Simulation summary

| Crystal | System | Method | Remark | Reaction energy (each species adsorbed separately) [eV] |
|---|---|---|---|---|
| reaction Ru(cod)(CO)3* + O* → Ru(cod)(CO)2* + CO2* on Ru(0001) | cod: 1,5-cyclooctadiene | rev-vdW-DF2 | this method puts whole depositions too far uphill; a ligand is bound by another atom than usual | 0.97 |